Simulation summary

r2SCAN+rVV10 run on trigonal BiCo₂O₆ in P3̄1m, no. 162 finished: magnetic moment = 0.2 μB/atom
r2SCAN+D3(BJ)-ATM run on tetragonal silicon(IV) oxide in I4₁/amd, no. 141, started as I41/amd finished: formation energy per atom = -3.0 eV per atom; vs experiment: SiO2 (α-tridymite): formation enthalpy = -909.06 kJ/mol, or -3.1406 eV/atom (298 K)
SG4 run on trigonal InGeP in P3m1, no. 156 (remark: doubtful: the gap is so narrow that the bands may be crossed or inverted) finished: theoretical band gap Eg = 0.1 eV
PBEsol+DMFT run on monoclinic FePd in C2/m, no. 12 finished: maximum PM-phase persistent d-shell moment = 2.634 μ_B, highest instantaneous on-site magnetic moment of the d electrons = 2.829 μ_B